Relaxed structures from a DFT study of the reaction O-Ni(C5H5)* + H2 → O-NiH* + CpH (co-reactant's ligand exchange; following O-H* + NiCp2 → O-Ni(C5H5)* + CpH; the grafted Ni is bonded to one O of the surface) on α-cristobalite SiO2(101) with 4.9 single silanols per nm²

They can include metastable forms and reference structures, such as a clean host or a free molecule. Learned potentials proposed many of the starting structures, and made any amorphous part.

A slab (C5H22NiO64Si32, net moment 2 μB), relaxed in r2SCAN+rVV10 with the first 40 atoms held:
124
Lattice="12.8567 0 0 -2.0524 12.6918 0 0 0 25" pbc="T T F"
H 7.08 2.814 6
H 3.353 5.987 6
H -0.375 9.16 6
H 8.755 12.333 6
H 1.73 0.184 6.474
H 10.859 3.357 6.474
H 7.132 6.53 6.474
H 3.405 9.703 6.474
O 5.86 1.102 7.332
O 2.133 4.275 7.332
O 11.262 7.448 7.332
O 7.535 10.621 7.332
Si 6.589 2.542 7.355
Si 2.862 5.715 7.355
Si -0.866 8.888 7.355
Si 8.264 12.061 7.355
Si 2.254 0.294 7.843
O 9.266 0.518 7.774
Si 11.383 3.467 7.843
O 5.539 3.691 7.774
Si 7.656 6.64 7.843
O 1.812 6.864 7.774
Si 3.929 9.813 7.843
O 10.942 10.037 7.774
O 0 2.816 7.898
O 9.129 5.989 7.898
O 5.402 9.162 7.898
O 1.675 12.335 7.898
Si 5.232 0.017 8.345
O 2.383 1.84 8.29
Si 1.505 3.19 8.345
O 11.512 5.013 8.29
Si 10.634 6.363 8.345
O 7.785 8.186 8.29
Si 6.907 9.536 8.345
O 4.058 11.358 8.29
O 7.806 2.577 8.414
O 4.078 5.75 8.414
O 0.351 8.923 8.414
O 9.48 12.096 8.414
Si 1.646 8.065 8.85
Si 9.107 1.72 8.85
O 10.408 2.676 8.863
Si 5.377 4.894 8.857
O 6.681 5.846 8.864
O 2.954 9.015 8.866
Si 10.782 11.239 8.851
O -0.775 12.196 8.863
O 5.262 0.644 9.831
O 1.532 3.83 9.824
O 10.644 7.001 9.826
O 6.937 10.153 9.835
O 8.928 1.142 10.346
O 1.4 7.497 10.341
O 5.179 4.346 10.366
O 10.604 10.668 10.351
O 0.054 2.172 11.227
O 1.754 11.648 11.226
Si 4.596 0.373 11.271
Si 0.857 3.58 11.261
O 9.197 5.351 11.269
Si 9.987 6.766 11.277
O 5.467 8.508 11.272
Si 6.272 9.916 11.282
O 3.574 1.58 11.606
O -0.155 4.787 11.601
O 8.978 7.979 11.617
O 5.26 11.133 11.597
Si 9.386 1.359 11.883
Si 5.645 4.531 11.908
Si 1.918 7.668 11.863
Si 11.081 10.889 11.883
O 3.386 7.025 12.005
O 7.12 3.92 12.131
O -0.313 10.263 12.144
O 10.858 0.747 12.156
O 9.502 2.925 12.26
O 5.744 6.084 12.346
O 2.063 9.228 12.272
O -1.655 12.458 12.253
O 5.733 0.361 12.417
Si 12.406 1.134 12.369
O 2.015 3.57 12.39
Si 8.663 4.3 12.389
O 11.16 6.779 12.388
Si 4.898 7.459 12.376
O 7.425 9.917 12.418
Si 1.241 10.616 12.372
Si 3.337 2.707 12.745
O 8.328 0.584 12.821
O 4.604 3.707 12.838
Si -0.389 5.905 12.752
O 0.89 6.892 12.841
Si 8.779 9.1 12.775
O 10.012 10.145 12.835
Si 5.034 12.227 12.781
O -0.228 1.814 13.837
O 1.477 11.304 13.834
O 8.837 4.953 13.868
O 5.048 8.096 13.861
H 4.88 9.039 13.977
H 0.679 1.781 14.172
O 2.986 1.986 14.165
H 9.743 5.09 14.175
O -0.738 5.177 14.165
O 8.686 8.423 14.244
H 2.382 11.263 14.171
O 4.839 11.474 14.188
H 3.356 1.109 14.312
H -0.41 4.281 14.294
H 8.18 7.608 14.319
H 8.799 11.76 14.641
H 6.333 2.343 14.808
H 6.667 1.797 15.189
H 9.648 1.314 15.49
Ni 6.076 11.576 15.5
C 8.182 11.853 15.523
C 9.598 0.349 15.973
H 8.109 9.763 16.286
C 7.811 10.793 16.396
C 8.83 0.028 17.126
C 6.941 11.329 17.387
H 8.21 0.711 17.686
H 6.47 10.774 18.184

A slab (C5H20NiO64Si32, net moment 2 μB), relaxed in r2SCAN+rVV10 with the first 40 atoms held:
122
Lattice="12.8567 0 0 -2.0524 12.6918 0 0 0 25" pbc="T T F"
H 7.08 2.814 6
H 3.353 5.987 6
H -0.375 9.16 6
H 8.755 12.333 6
H 1.73 0.184 6.474
H 10.859 3.357 6.474
H 7.132 6.53 6.474
H 3.405 9.703 6.474
O 5.86 1.102 7.332
O 2.133 4.275 7.332
O 11.262 7.448 7.332
O 7.535 10.621 7.332
Si 6.589 2.542 7.355
Si 2.862 5.715 7.355
Si -0.866 8.888 7.355
Si 8.264 12.061 7.355
Si 2.254 0.294 7.843
O 9.266 0.518 7.774
Si 11.383 3.467 7.843
O 5.539 3.691 7.774
Si 7.656 6.64 7.843
O 1.812 6.864 7.774
Si 3.929 9.813 7.843
O 10.942 10.037 7.774
O 0 2.816 7.898
O 9.129 5.989 7.898
O 5.402 9.162 7.898
O 1.675 12.335 7.898
Si 5.232 0.017 8.345
O 2.383 1.84 8.29
Si 1.505 3.19 8.345
O 11.512 5.013 8.29
Si 10.634 6.363 8.345
O 7.785 8.186 8.29
Si 6.907 9.536 8.345
O 4.058 11.358 8.29
O 7.806 2.577 8.414
O 4.078 5.75 8.414
O 0.351 8.923 8.414
O 9.48 12.096 8.414
Si 1.646 8.065 8.85
Si 9.106 1.72 8.851
O 10.408 2.676 8.863
Si 5.377 4.894 8.858
O 6.681 5.846 8.864
O 2.954 9.015 8.866
Si 10.782 11.239 8.851
O -0.775 12.196 8.863
O 5.264 0.644 9.831
O 1.531 3.83 9.824
O 10.647 7.001 9.825
O 6.938 10.151 9.836
O 8.926 1.143 10.348
O 1.399 7.498 10.341
O 5.178 4.348 10.367
O 10.603 10.669 10.351
O 0.047 2.175 11.225
O 1.754 11.65 11.224
Si 4.595 0.375 11.27
Si 0.853 3.582 11.26
O 9.191 5.355 11.263
Si 9.984 6.768 11.273
O 5.462 8.512 11.276
Si 6.271 9.917 11.284
O 3.571 1.581 11.602
O -0.158 4.79 11.599
O 8.977 7.985 11.606
O 5.265 11.14 11.595
Si 9.381 1.364 11.885
Si 5.64 4.533 11.911
Si 1.914 7.671 11.864
Si 11.078 10.892 11.883
O 3.381 7.027 12.008
O 7.116 3.925 12.135
O -0.316 10.268 12.146
O 10.852 0.75 12.159
O 9.498 2.93 12.258
O 5.739 6.088 12.348
O 2.058 9.231 12.275
O -1.661 12.461 12.252
O 5.732 0.365 12.417
Si 12.402 1.138 12.368
O 2.009 3.568 12.391
Si 8.66 4.306 12.386
O 11.154 6.78 12.388
Si 4.893 7.462 12.379
O 7.423 9.915 12.422
Si 1.239 10.62 12.372
Si 3.333 2.707 12.743
O 8.322 0.591 12.827
O 4.596 3.71 12.837
Si -0.394 5.907 12.75
O 0.883 6.895 12.841
Si 8.779 9.097 12.771
O 10.008 10.147 12.835
Si 5.031 12.229 12.78
O -0.23 1.819 13.835
O 1.476 11.312 13.832
O 8.841 4.963 13.863
O 5.04 8.101 13.864
H 4.874 9.045 13.976
H 0.679 1.788 14.167
O 2.983 1.977 14.159
H 9.749 5.095 14.167
O -0.745 5.177 14.163
O 8.693 8.406 14.233
H 2.381 11.268 14.168
O 4.828 11.472 14.183
H 3.328 1.086 14.286
H -0.416 4.281 14.291
H 8.211 7.576 14.299
H 8.748 11.873 14.626
Ni 6.054 11.554 15.507
C 8.146 11.897 15.522
H 9.53 1.333 15.615
C 9.525 0.343 16.046
H 8.156 9.766 16.164
C 7.827 10.778 16.34
C 6.734 12.622 17.189
C 6.952 11.226 17.37
H 8.148 0.557 17.792
H 6.509 10.609 18.137

A slab (H16NiO64Si32), relaxed in r2SCAN+rVV10 with the first 40 atoms held:
113
Lattice="12.8567 0 0 -2.0524 12.6918 0 0 0 25" pbc="T T F"
H 7.08 2.814 6
H 3.353 5.987 6
H -0.375 9.16 6
H 8.755 12.333 6
H 1.73 0.184 6.474
H 10.859 3.357 6.474
H 7.132 6.53 6.474
H 3.405 9.703 6.474
O 5.86 1.102 7.332
O 2.133 4.275 7.332
O 11.262 7.448 7.332
O 7.535 10.621 7.332
Si 6.589 2.542 7.355
Si 2.862 5.715 7.355
Si -0.866 8.888 7.355
Si 8.264 12.061 7.355
Si 2.254 0.294 7.843
O 9.266 0.518 7.774
Si 11.383 3.467 7.843
O 5.539 3.691 7.774
Si 7.656 6.64 7.843
O 1.812 6.864 7.774
Si 3.929 9.813 7.843
O 10.942 10.037 7.774
O 0 2.816 7.898
O 9.129 5.989 7.898
O 5.402 9.162 7.898
O 1.675 12.335 7.898
Si 5.232 0.017 8.345
O 2.383 1.84 8.29
Si 1.505 3.19 8.345
O 11.512 5.013 8.29
Si 10.634 6.363 8.345
O 7.785 8.186 8.29
Si 6.907 9.536 8.345
O 4.058 11.358 8.29
O 7.806 2.577 8.414
O 4.078 5.75 8.414
O 0.351 8.923 8.414
O 9.48 12.096 8.414
Si 1.644 8.064 8.848
Si 10.781 11.241 8.847
Si 9.108 1.72 8.852
O 10.406 2.681 8.859
Si 5.377 4.892 8.856
O 6.678 5.851 8.864
O 2.956 9.01 8.868
O -0.774 12.194 8.864
O 1.544 3.845 9.814
O 10.574 7.035 9.829
O 6.985 10.135 9.824
O 5.282 0.599 9.861
O 8.947 1.141 10.344
O 1.372 7.491 10.331
O 10.599 10.666 10.349
O 5.195 4.32 10.355
O 0.086 2.162 11.194
Si 6.228 9.998 11.224
Si 4.665 0.34 11.335
Si 0.881 3.571 11.253
O 9.188 5.379 11.29
Si 9.986 6.779 11.311
O 1.784 11.636 11.283
O 5.465 8.585 11.356
O 5.287 11.272 11.415
O -0.143 4.767 11.602
O 3.671 1.572 11.672
Si 1.931 7.639 11.841
O 8.967 7.962 11.815
Si 9.419 1.367 11.878
Si 5.674 4.538 11.89
O 3.405 6.996 11.903
Si -1.731 10.905 11.861
O 10.895 0.749 12.125
O 7.143 3.918 12.129
O -0.293 10.232 12.105
O 9.546 2.941 12.225
O -1.605 12.466 12.228
O 5.79 6.109 12.256
O 2.084 9.191 12.268
O 7.429 10.094 12.346
Si 12.441 1.137 12.35
O 2.047 3.555 12.369
Si 8.685 4.294 12.398
O 11.202 6.791 12.371
Si 4.888 7.441 12.366
Si 1.259 10.576 12.393
O 5.768 0.275 12.526
Si -0.366 5.888 12.748
O 8.36 0.614 12.82
Si 3.381 2.73 12.766
O 4.625 3.76 12.844
O 0.929 6.853 12.838
Si 8.761 9.238 12.765
O 10.049 10.177 12.837
Si 5.13 12.181 12.782
O -0.18 1.832 13.805
O 8.877 4.93 13.879
O 4.947 7.942 13.9
O 1.428 11.2 13.885
O 5.175 11.202 14.038
H 4.783 8.872 14.117
H 0.72 1.779 14.155
O 3.003 2.071 14.206
H 9.779 4.946 14.226
O -0.744 5.174 14.159
H -0.395 4.29 14.319
O 8.269 8.94 14.328
Ni 6.699 10.186 14.333
H 2.295 11.105 14.293
H 3.498 1.299 14.491
H 8.091 8.051 14.656
H 6.407 10.134 15.73

A slab (H16NiO64Si32), relaxed in r2SCAN+rVV10 with the first 40 atoms held:
113
Lattice="12.8567 0 0 -2.0524 12.6918 0 0 0 25" pbc="T T F"
H 7.08 2.814 6
H 3.353 5.987 6
H -0.375 9.16 6
H 8.755 12.333 6
H 1.73 0.184 6.474
H 10.859 3.357 6.474
H 7.132 6.53 6.474
H 3.405 9.703 6.474
O 5.86 1.102 7.332
O 2.133 4.275 7.332
O 11.262 7.448 7.332
O 7.535 10.621 7.332
Si 6.589 2.542 7.355
Si 2.862 5.715 7.355
Si -0.866 8.888 7.355
Si 8.264 12.061 7.355
Si 2.254 0.294 7.843
O 9.266 0.518 7.774
Si 11.383 3.467 7.843
O 5.539 3.691 7.774
Si 7.656 6.64 7.843
O 1.812 6.864 7.774
Si 3.929 9.813 7.843
O 10.942 10.037 7.774
O 0 2.816 7.898
O 9.129 5.989 7.898
O 5.402 9.162 7.898
O 1.675 12.335 7.898
Si 5.232 0.017 8.345
O 2.383 1.84 8.29
Si 1.505 3.19 8.345
O 11.512 5.013 8.29
Si 10.634 6.363 8.345
O 7.785 8.186 8.29
Si 6.907 9.536 8.345
O 4.058 11.358 8.29
O 7.806 2.577 8.414
O 4.078 5.75 8.414
O 0.351 8.923 8.414
O 9.48 12.096 8.414
Si 1.643 8.063 8.848
Si 10.782 11.241 8.844
Si 9.107 1.719 8.851
O 10.405 2.68 8.86
Si 5.377 4.892 8.859
O 6.679 5.851 8.863
O 2.955 9.01 8.867
O -0.774 12.195 8.864
O 1.543 3.845 9.814
O 10.574 7.026 9.834
O 6.992 10.141 9.823
O 5.279 0.6 9.86
O 8.945 1.124 10.337
O 1.36 7.489 10.327
O 10.605 10.663 10.345
O 5.198 4.334 10.363
O 0.075 2.168 11.189
Si 6.213 9.973 11.209
Si 4.661 0.342 11.334
Si 0.876 3.574 11.25
O 9.188 5.383 11.316
Si 9.988 6.782 11.32
O 5.444 8.561 11.288
O 1.779 11.639 11.284
O 5.274 11.248 11.417
O -0.145 4.772 11.601
O 3.669 1.575 11.675
Si 1.927 7.635 11.834
O 8.985 7.979 11.812
Si 9.415 1.351 11.872
Si 5.671 4.552 11.902
O 3.395 6.981 11.886
Si -1.723 10.911 11.854
O 10.895 0.739 12.122
O 7.137 3.929 12.143
O -0.291 10.231 12.115
O 9.533 2.926 12.204
O -1.596 12.473 12.214
Si 12.438 1.137 12.343
O 5.777 6.12 12.283
Si 4.872 7.454 12.344
O 2.089 9.189 12.255
O 2.038 3.553 12.369
Si 8.685 4.284 12.412
O 11.205 6.796 12.381
O 7.386 10.03 12.362
Si 1.264 10.572 12.392
O 5.767 0.272 12.522
O 8.362 0.586 12.814
Si 3.377 2.735 12.765
O 4.619 3.765 12.846
Si -0.365 5.89 12.751
O 0.928 6.857 12.84
Si 8.762 9.248 12.767
O 10.047 10.195 12.831
Si 5.121 12.164 12.78
O -0.18 1.824 13.802
O 4.905 8.04 13.848
O 8.893 4.872 13.905
O 1.441 11.184 13.888
H 4.689 8.97 14.012
O 5.144 11.186 14.038
H 0.725 1.781 14.141
O 2.994 2.077 14.206
H 9.798 4.914 14.236
O -0.733 5.174 14.164
H -0.384 4.289 14.318
O 8.248 8.959 14.321
H 2.32 11.115 14.277
Ni 6.702 10.216 14.37
H 3.51 1.325 14.508
H 8.834 8.805 15.066
H 6.504 10.282 15.787

A slab (H16NiO64Si32, net moment 2 μB), relaxed in r2SCAN+rVV10 with the first 40 atoms held:
113
Lattice="12.8567 0 0 -2.0524 12.6918 0 0 0 25" pbc="T T F"
H 7.08 2.814 6
H 3.353 5.987 6
H -0.375 9.16 6
H 8.755 12.333 6
H 1.73 0.184 6.474
H 10.859 3.357 6.474
H 7.132 6.53 6.474
H 3.405 9.703 6.474
O 5.86 1.102 7.332
O 2.133 4.275 7.332
O 11.262 7.448 7.332
O 7.535 10.621 7.332
Si 6.589 2.542 7.355
Si 2.862 5.715 7.355
Si -0.866 8.888 7.355
Si 8.264 12.061 7.355
Si 2.254 0.294 7.843
O 9.266 0.518 7.774
Si 11.383 3.467 7.843
O 5.539 3.691 7.774
Si 7.656 6.64 7.843
O 1.812 6.864 7.774
Si 3.929 9.813 7.843
O 10.942 10.037 7.774
O 0 2.816 7.898
O 9.129 5.989 7.898
O 5.402 9.162 7.898
O 1.675 12.335 7.898
Si 5.232 0.017 8.345
O 2.383 1.84 8.29
Si 1.505 3.19 8.345
O 11.512 5.013 8.29
Si 10.634 6.363 8.345
O 7.785 8.186 8.29
Si 6.907 9.536 8.345
O 4.058 11.358 8.29
O 7.806 2.577 8.414
O 4.078 5.75 8.414
O 0.351 8.923 8.414
O 9.48 12.096 8.414
Si 1.647 8.064 8.848
Si 9.106 1.718 8.854
O 10.405 2.678 8.86
Si 5.378 4.892 8.851
O 6.677 5.853 8.865
O 2.955 9.012 8.866
Si 10.783 11.24 8.852
O -0.775 12.198 8.861
O 5.252 0.64 9.835
O 1.529 3.843 9.818
O 10.602 7.018 9.827
O 6.965 10.143 9.832
O 8.925 1.136 10.344
O 1.415 7.473 10.333
O 5.189 4.327 10.353
O 10.622 10.67 10.355
O 0.02 2.212 11.212
Si 0.834 3.61 11.249
Si 6.214 10.024 11.242
Si 4.594 0.416 11.292
O 9.132 5.412 11.284
Si 9.943 6.81 11.286
O 5.386 8.624 11.305
O 1.712 11.712 11.27
O 5.263 11.292 11.445
O 3.597 1.655 11.6
O -0.172 4.832 11.568
O 8.951 8.036 11.668
Si 9.366 1.379 11.885
Si 5.641 4.555 11.891
Si 1.885 7.694 11.863
Si 11.075 10.929 11.891
O 3.356 7.053 12.078
O 10.842 0.776 12.156
O 9.494 2.96 12.197
O 7.103 3.955 12.178
O 5.745 6.138 12.24
O 2.033 9.257 12.214
O -0.331 10.305 12.212
O -1.668 12.502 12.229
Si 4.881 7.489 12.325
O 5.721 0.406 12.447
Si 12.386 1.172 12.363
O 1.984 3.606 12.386
Si 8.657 4.323 12.399
O 11.126 6.811 12.391
O 7.337 10.013 12.424
Si 1.235 10.651 12.405
Si 3.324 2.77 12.742
Si -0.421 5.927 12.735
O 8.306 0.632 12.834
O 4.567 3.806 12.839
O 0.85 6.926 12.84
Si 8.708 9.199 12.768
O 9.971 10.198 12.824
Si 5.027 12.246 12.771
O -0.224 1.868 13.818
O 5.091 8.171 13.822
O 8.895 4.936 13.883
O 1.533 11.262 13.881
O -0.767 5.178 14.137
O 4.877 11.34 14.058
H 0.678 1.802 14.164
O 2.975 2.064 14.166
H 9.807 4.94 14.201
O 8.316 8.641 14.242
H 2.457 11.219 14.171
H -0.425 4.285 14.265
H 3.459 1.268 14.409
H 4.943 7.625 14.602
Ni 5.951 9.893 14.629
H 8.85 7.999 14.714
H 5.85 9.475 16.084

A slab (H16NiO64Si32), relaxed in r2SCAN+rVV10 with the first 40 atoms held:
113
Lattice="12.8567 0 0 -2.0524 12.6918 0 0 0 25" pbc="T T F"
H 7.08 2.814 6
H 3.353 5.987 6
H -0.375 9.16 6
H 8.755 12.333 6
H 1.73 0.184 6.474
H 10.859 3.357 6.474
H 7.132 6.53 6.474
H 3.405 9.703 6.474
O 5.86 1.102 7.332
O 2.133 4.275 7.332
O 11.262 7.448 7.332
O 7.535 10.621 7.332
Si 6.589 2.542 7.355
Si 2.862 5.715 7.355
Si -0.866 8.888 7.355
Si 8.264 12.061 7.355
Si 2.254 0.294 7.843
O 9.266 0.518 7.774
Si 11.383 3.467 7.843
O 5.539 3.691 7.774
Si 7.656 6.64 7.843
O 1.812 6.864 7.774
Si 3.929 9.813 7.843
O 10.942 10.037 7.774
O 0 2.816 7.898
O 9.129 5.989 7.898
O 5.402 9.162 7.898
O 1.675 12.335 7.898
Si 5.232 0.017 8.345
O 2.383 1.84 8.29
Si 1.505 3.19 8.345
O 11.512 5.013 8.29
Si 10.634 6.363 8.345
O 7.785 8.186 8.29
Si 6.907 9.536 8.345
O 4.058 11.358 8.29
O 7.806 2.577 8.414
O 4.078 5.75 8.414
O 0.351 8.923 8.414
O 9.48 12.096 8.414
Si 9.108 1.72 8.849
Si 1.647 8.063 8.849
Si 10.783 11.241 8.849
O 10.405 2.682 8.859
Si 5.377 4.89 8.851
O 6.676 5.851 8.864
O 2.955 9.013 8.867
O -0.774 12.196 8.863
O 1.542 3.848 9.814
O 10.573 7.031 9.831
O 6.964 10.153 9.822
O 5.271 0.612 9.852
O 8.946 1.127 10.333
O 5.189 4.3 10.341
O 1.408 7.47 10.332
O 10.614 10.671 10.356
O 0.054 2.197 11.199
Si 0.863 3.598 11.249
Si 6.182 10.015 11.214
Si 4.639 0.378 11.323
O 9.146 5.419 11.31
Si 9.962 6.81 11.311
O 5.404 8.599 11.281
O 1.742 11.683 11.29
O 5.255 11.292 11.437
O 3.647 1.622 11.637
O -0.151 4.808 11.582
O 8.967 8.019 11.78
Si 9.402 1.381 11.866
Si 5.667 4.535 11.871
Si 1.92 7.663 11.854
Si -1.747 10.933 11.876
O 3.388 7.015 12.021
O 10.876 0.763 12.137
O 7.127 3.913 12.135
O 9.543 2.963 12.17
O 5.788 6.116 12.193
O 2.061 9.224 12.223
O -0.312 10.273 12.175
O -1.623 12.499 12.223
Si 4.908 7.46 12.323
Si 12.417 1.165 12.352
O 2.019 3.583 12.377
Si 8.67 4.301 12.395
O 11.172 6.81 12.382
O 7.347 10.049 12.37
Si 1.254 10.611 12.406
O 5.743 0.338 12.507
Si -0.388 5.913 12.741
O 8.333 0.654 12.81
Si 3.362 2.758 12.752
O 4.601 3.797 12.839
O 0.894 6.896 12.843
Si 8.722 9.266 12.765
O 10.005 10.222 12.838
Si 5.092 12.225 12.796
O -0.198 1.859 13.808
O 5.12 8.139 13.785
O 8.864 4.879 13.896
O 1.496 11.203 13.899
O -0.746 5.177 14.147
O 5.099 11.304 14.079
H 0.705 1.806 14.151
O 3.001 2.08 14.188
H 9.77 4.937 14.225
H 2.398 11.126 14.238
H -0.424 4.276 14.271
O 8.209 8.909 14.3
Ni 6.555 10.161 14.412
H 3.506 1.307 14.459
H 5.022 7.621 14.586
H 8.81 8.789 15.039
H 6.375 10.158 15.852

A slab (H16NiO64Si32, net moment 2 μB), relaxed in r2SCAN+rVV10 with the first 40 atoms held:
113
Lattice="12.8567 0 0 -2.0524 12.6918 0 0 0 25" pbc="T T F"
H 7.08 2.814 6
H 3.353 5.987 6
H -0.375 9.16 6
H 8.755 12.333 6
H 1.73 0.184 6.474
H 10.859 3.357 6.474
H 7.132 6.53 6.474
H 3.405 9.703 6.474
O 5.86 1.102 7.332
O 2.133 4.275 7.332
O 11.262 7.448 7.332
O 7.535 10.621 7.332
Si 6.589 2.542 7.355
Si 2.862 5.715 7.355
Si -0.866 8.888 7.355
Si 8.264 12.061 7.355
Si 2.254 0.294 7.843
O 9.266 0.518 7.774
Si 11.383 3.467 7.843
O 5.539 3.691 7.774
Si 7.656 6.64 7.843
O 1.812 6.864 7.774
Si 3.929 9.813 7.843
O 10.942 10.037 7.774
O 0 2.816 7.898
O 9.129 5.989 7.898
O 5.402 9.162 7.898
O 1.675 12.335 7.898
Si 5.232 0.017 8.345
O 2.383 1.84 8.29
Si 1.505 3.19 8.345
O 11.512 5.013 8.29
Si 10.634 6.363 8.345
O 7.785 8.186 8.29
Si 6.907 9.536 8.345
O 4.058 11.358 8.29
O 7.806 2.577 8.414
O 4.078 5.75 8.414
O 0.351 8.923 8.414
O 9.48 12.096 8.414
Si 1.647 8.064 8.848
Si 9.106 1.718 8.854
O 10.405 2.678 8.86
Si 5.378 4.892 8.852
O 6.677 5.852 8.865
O 2.955 9.012 8.866
Si 10.783 11.24 8.852
O -0.775 12.198 8.861
O 5.253 0.641 9.834
O 1.53 3.844 9.817
O 10.602 7.017 9.828
O 6.964 10.144 9.831
O 8.925 1.133 10.343
O 1.416 7.474 10.334
O 5.188 4.327 10.354
O 10.623 10.67 10.355
O 0.021 2.213 11.212
Si 0.835 3.61 11.249
Si 6.215 10.021 11.243
Si 4.596 0.416 11.29
O 9.134 5.413 11.29
Si 9.945 6.811 11.288
O 5.389 8.62 11.305
O 1.717 11.71 11.268
O 5.262 11.287 11.45
O 3.595 1.653 11.599
O -0.17 4.833 11.569
O 8.954 8.038 11.67
Si 9.368 1.377 11.884
Si 5.642 4.552 11.891
Si 1.888 7.694 11.864
Si 11.078 10.93 11.889
O 3.358 7.052 12.078
O 10.844 0.773 12.154
O 9.495 2.958 12.194
O 7.104 3.951 12.174
O 5.746 6.135 12.243
O 2.036 9.257 12.216
O -0.328 10.306 12.21
O -1.664 12.503 12.226
Si 4.884 7.486 12.326
O 5.723 0.409 12.444
Si 12.387 1.172 12.362
O 1.986 3.606 12.385
Si 8.658 4.32 12.4
O 11.129 6.813 12.392
O 7.339 10.01 12.423
Si 1.238 10.651 12.404
Si 3.324 2.767 12.741
Si -0.419 5.929 12.736
O 8.309 0.628 12.834
O 4.568 3.801 12.839
O 0.853 6.927 12.841
Si 8.712 9.202 12.77
O 9.976 10.2 12.825
Si 5.027 12.246 12.771
O -0.223 1.865 13.818
O 5.095 8.169 13.824
O 8.891 4.923 13.888
O 1.535 11.266 13.879
O -0.765 5.18 14.139
O 4.869 11.346 14.062
H 0.678 1.802 14.162
O 2.975 2.06 14.165
H 9.803 4.939 14.204
O 8.323 8.645 14.245
H 2.459 11.223 14.169
H -0.423 4.288 14.267
H 3.452 1.259 14.403
H 4.959 7.615 14.601
Ni 5.93 9.896 14.641
H 8.902 8.071 14.75
H 5.823 9.473 16.094

A slab (H16NiO64Si32, net moment 2 μB), relaxed in r2SCAN+rVV10 with the first 40 atoms held:
113
Lattice="12.8567 0 0 -2.0524 12.6918 0 0 0 25" pbc="T T F"
H 7.08 2.814 6
H 3.353 5.987 6
H -0.375 9.16 6
H 8.755 12.333 6
H 1.73 0.184 6.474
H 10.859 3.357 6.474
H 7.132 6.53 6.474
H 3.405 9.703 6.474
O 5.86 1.102 7.332
O 2.133 4.275 7.332
O 11.262 7.448 7.332
O 7.535 10.621 7.332
Si 6.589 2.542 7.355
Si 2.862 5.715 7.355
Si -0.866 8.888 7.355
Si 8.264 12.061 7.355
Si 2.254 0.294 7.843
O 9.266 0.518 7.774
Si 11.383 3.467 7.843
O 5.539 3.691 7.774
Si 7.656 6.64 7.843
O 1.812 6.864 7.774
Si 3.929 9.813 7.843
O 10.942 10.037 7.774
O 0 2.816 7.898
O 9.129 5.989 7.898
O 5.402 9.162 7.898
O 1.675 12.335 7.898
Si 5.232 0.017 8.345
O 2.383 1.84 8.29
Si 1.505 3.19 8.345
O 11.512 5.013 8.29
Si 10.634 6.363 8.345
O 7.785 8.186 8.29
Si 6.907 9.536 8.345
O 4.058 11.358 8.29
O 7.806 2.577 8.414
O 4.078 5.75 8.414
O 0.351 8.923 8.414
O 9.48 12.096 8.414
Si 5.374 4.891 8.848
Si 1.647 8.064 8.85
Si 10.785 11.242 8.848
Si 9.106 1.72 8.854
O 10.406 2.677 8.86
O 6.676 5.849 8.867
O 2.956 9.014 8.865
O -0.775 12.2 8.86
O 5.242 0.65 9.827
O 1.525 3.852 9.814
O 10.623 6.998 9.829
O 6.978 10.094 9.866
O 8.922 1.146 10.347
O 5.147 4.314 10.338
O 1.427 7.486 10.341
O 10.625 10.676 10.348
O -0.008 2.246 11.207
Si 0.819 3.637 11.243
O 1.687 11.716 11.25
Si 4.561 0.423 11.27
O 9.099 5.449 11.316
Si 9.944 6.827 11.281
O 5.332 8.62 11.32
Si 6.225 9.98 11.279
O 5.32 11.288 11.474
O 3.56 1.653 11.584
O -0.173 4.866 11.562
O 8.987 8.101 11.577
Si 9.362 1.417 11.886
Si 5.617 4.521 11.869
Si 1.868 7.716 11.879
Si 11.046 10.964 11.886
O 7.079 3.905 12.1
O 3.333 7.07 12.123
O 10.829 0.801 12.169
O 9.489 2.997 12.189
O 5.727 6.107 12.222
O 2.011 9.283 12.227
O -0.366 10.328 12.228
O -1.673 12.539 12.203
Si 4.871 7.458 12.335
O 5.705 0.419 12.407
Si 12.375 1.203 12.36
O 1.971 3.619 12.38
Si 8.608 4.336 12.395
O 11.106 6.812 12.403
Si 1.201 10.672 12.4
O 7.275 9.875 12.554
Si 3.295 2.763 12.734
Si 5.02 12.293 12.742
O 8.288 0.677 12.834
O 4.554 3.78 12.835
Si -0.431 5.942 12.751
O 0.823 6.964 12.847
Si 8.757 9.144 12.793
O 9.899 10.284 12.795
O -0.23 1.894 13.815
O 8.693 4.901 13.904
O 5.152 8.08 13.858
O 1.506 11.32 13.862
O 4.832 11.402 14.047
O 2.94 2.042 14.149
H 2.432 11.291 14.142
H 0.676 1.848 14.153
H -0.51 4.249 14.223
O -0.721 5.187 14.153
H 9.513 5.291 14.224
O 8.717 8.343 14.183
H 3.369 1.205 14.354
Ni 5.909 9.942 14.438
H 5.447 7.442 14.517
H 8.076 8.679 14.845
H 6.827 9.341 15.509
